AMSET without the carriers' screening of phonons (r2SCAN's bands fitted to HSE06's, with spin-orbit coupling) run on SnGeSe2 in No. 160, temperature: 900, bands: hse06, carriers: electrons, doping: 19 finished: fraction of electron scattering due to polar phonons in the pure crystal at 900 K = 69 %, 1/τ_POP (electrons, pure crystal, 900 K) = 122.9 per ps, electrical conductivity at an electron concentration of 10¹⁹ cm⁻³ and 900 K (AMSET) = 36 S/cm, AMSET thermopower at n = 10¹⁹ cm⁻³ and T = 900 K = -430 μV K⁻¹
AMSET without the carriers' screening of phonons (r2SCAN's bands fitted to HSE06's, with spin-orbit coupling) run on AgScTe2 (silver scandium telluride) in No. 113 finished: fraction of electron scattering due to polar phonons in the pure crystal at 900 K = 97 %, thermoelectric power factor (PF) anisotropy ratio, best/worst axis, with electron doping optimised for the best axis (AMSET, T = 900 K) = 2.0, AMSET-calculated best-axis power factor (PF) at 900 K, maximized over electron concentration = 38.9 μW/(cm K²), electrical conductivity at an electron concentration of 10¹⁹ cm⁻³ and 900 K (AMSET) = 10 S/cm, μn from AMSET at 900 K and 10¹⁹ electrons/cm³ = 6 cm2/V·s
AMSET without the carriers' screening of phonons (r2SCAN's bands fitted to HSE06's, with spin-orbit coupling) run on ZnSiAsP in No. 24 finished: fraction of electron scattering due to polar phonons in the pure crystal at 900 K = 92 %, thermoelectric power factor (PF) anisotropy ratio, best/worst axis, with electron doping optimised for the best axis (AMSET, T = 900 K) = 1.5, AMSET-calculated best-axis power factor (PF) at 900 K, maximized over electron concentration = 52.2 μW/(cm K²), electrical conductivity at an electron concentration of 10¹⁹ cm⁻³ and 900 K (AMSET) = 101 S/cm, μn from AMSET at 900 K and 10¹⁹ electrons/cm³ = 63 cm2/V·s